First-principles data

crystal, system, functional, remark, integrated s spin density within the atom's PAW sphere [electrons], spin-up minus spin-down p occupancy of the atom's PAW sphere [electrons], l = 2 spin population in the atom's PAW augmentation sphere [electrons]
amorphous form of InGaZnO4, "In atom (neighbours O at 2.09, 2.17, 2.19, 2.20, 2.33 and 2.60 Å; nearest metal Ga at 3.13 Å; 4.62 Å from the defect) at an O vacancy (charge +1; the missing O was bonded to 1 In, 1 Ga and 2 Zn; nearest metals Ga at 1.8 Å, Zn at 2.1 Å, Zn at 2.1 Å, In at 2.7 Å and In at 3.2 Å)", r2SCAN, a learned potential made the glass; this form is never the stable one in HSE06, 0.002, 0.001, 0.001